Calculated properties

## TiMn2Pt3Sb3 (space group Amm2)
DFT-r2SCAN results
density: 10.87 g/cc
formation energy ΔE_cp relative to the most competing phases: 333 meV atom⁻¹
cohesive energy (E_coh): 4.36 eV atom⁻¹
DOS at the Fermi level: 0.29 per eV per atom

## Lu2CI2 (space group R-3m)
r2SCAN+rVV10 results
E_form: -1.0 eV atom⁻¹

## Cr2C3N6 (space group R-3c), compare: mixture
DFT-PBE results
electronic band gap at the PBE level: 1.27 eV

## Ba2S2O7 (space group P21/m)
r2SCANh results
calculated energy gap: 6.3 eV

## PaYSe4 (space group P2/m)
r2SCAN+rVV10 results
E_form: -1.8 eV atom⁻¹

## SnHfS3 (space group Pnma)
r2SCAN+rVV10 results
net spin moment: 0.0 μ_B/atom

## AuKTe (space group Pmma)
DFT-r2SCAN results
net spin moment: 0.0 μ_B/atom

## Pt2CuCaO6 (space group Cmmm)
DFT-r2SCAN results
highest magnetic moment on any atom: 0.57 μ_B
volume magnetization μ_0M: 0.00 T
energy of the lowest non-ferromagnetic order relative to the ferromagnetic state: -8 meV per magnetic atom

## fcc Rh
DFT-PBE results
net spin moment: 0.0 μ_B/atom

## Ti2NiAl3 (space group P63/mmc)
DFT-PBE results
G-modulus: 89 GPa
tensile modulus: 216 GPa

## MgRbSb (space group P4/nmm)
DFT-HSE06 results
calculated energy gap: 1.6 eV

## BiLi3 (space group Pm-3n)
DFT-r2SCAN results
density: 4.96 g/cc
formation energy ΔE_cp relative to the most competing phases: 32 meV atom⁻¹
cohesive energy (E_coh): 2.35 eV atom⁻¹
measured: BiLi3 (cubic, Fm-3m): density 5.03 g/cm³ (X-ray)

## FeCrO3 (space group C2/m)
DFT-r2SCAN results
highest magnetic moment on any atom: 3.53 μ_B
volume magnetization μ_0M: 0.00 T
energy of the lowest non-ferromagnetic order relative to the ferromagnetic state: -228 meV per magnetic atom

## RuMnO4 (space group P-421m)
r2SCAN+U results
net spin moment: 0.0 μ_B/atom

## NiGd2Si3 (space group C2221)
DFT-r2SCAN results
net spin moment: 0.0 μ_B/atom

## PbPd2Sc (space group Fm-3m)
DFT-r2SCAN results
E_form: -0.7 eV atom⁻¹